Calculated properties

Within LAK, the (110) surface of AlTaO4 (C2/m) (10.9 Å film) is found to have a conduction band minimum below the vacuum level of 3.0 eV.

The (010) surface of LiInSe2 (Pna21) (12.8 Å film) was studied in r2SCAN+rVV10, where its conduction band minimum below the vacuum level equals 4.2 eV.

Experimentally, AgCl (Fm-3m) has an electron affinity of 3 eV. A (001)-oriented surface of chlorargyrite (silver chloride) (16.3 Å thin film) was studied in PBE, where its conduction band minimum below the vacuum level equals 4.5 eV.

Within r2SCAN+rVV10, a Br5 Mg4 P1(10$\bar{1}$0) slab (P$\bar{6}$2m, hexagonal) (13.6 Å thin film) is found to have a conduction band minimum below the vacuum level of 2.9 eV.

An ultrathin sheet of ordered In$_{0.75}$Ga$_{0.25}$Se (Pm, monoclinic) (2-layer stack) was studied in optB88-vdW (remark: doubtful), where its conduction band minimum below the vacuum level equals 5.1 eV.

Within PBE, an ultrathin sheet of ordered Mo$_{0.5}$W$_{0.5}$S$_2$ (C2/m, monoclinic) (number of layers: 1) is found to have a conduction band minimum below the vacuum level of 4.0 eV.

In experiments on Ta2O5 (phase not stated), the electron affinity is 3.2 eV. The (010) surface of Ta2O5 (Cmmm) (19.5 Å film) was studied in HSE06@PBE, where its conduction band minimum below the vacuum level equals 4.0 eV.

an Al1 In1 O3(11$\bar{2}$0) slab (R3c, rhombohedral) (5.2 Å thin film) was studied in HSE06@PBE, where its conduction band minimum below the vacuum level equals 4.5 eV.

Within r²SCAN, a γ-triphosphorus pentanitride(100) slab (3.9 Å thin film) is found to have a conduction band minimum below the vacuum level of 5.0 eV.

Within PBE, the (100) surface of GeSiO4 (Pmn21) (7.0 Å film) is found to have a conduction band minimum below the vacuum level of 5.8 eV.

Within LAK, a calcium carbide-I(110) slab (16.2 Å thin film) is found to have a conduction band minimum below the vacuum level of 3.3 eV.

a lanthanum yttrium oxide(11$\bar{2}$0) slab (P3m1, trigonal) (7.6 Å thin film) was studied in PBEsol, where its conduction band minimum below the vacuum level equals 1.4 eV.

Within LDA, an ultrathin sheet of Bi2 In1 Sb1 Te6 (Cm, monoclinic) (number of layers: 1) (remark: doubtful) is found to have a conduction band minimum below the vacuum level of 5.0 eV.

Within LDA, an ordered Cd$_{0.5}$Zn$_{0.5}$O(010) slab (Pmc2$_1$, orthorhombic) (6.0 Å thin film) is found to have a conduction band minimum below the vacuum level of 5.4 eV.

Within PBE+rVV10L, an ultrathin sheet of Bi2 S6 Sb1 Y1 (Cm, monoclinic) (2-layer stack) (remark: doubtful) is found to have a conduction band minimum below the vacuum level of 4.9 eV.

a B1 In1 P2(11$\bar{2}$0) slab (P3m1, trigonal) (7.3 Å thin film) was studied in PBE, where its conduction band minimum below the vacuum level equals 4.2 eV.